Calculated properties

HgBr2 in No. 164 by r²SCAN+rVV10 => ΔHf -0.52 eV per atom [experiment: HgBr2 (Cmc21): formation enthalpy -40.8 kcal/mol (single crystal, 298 K)]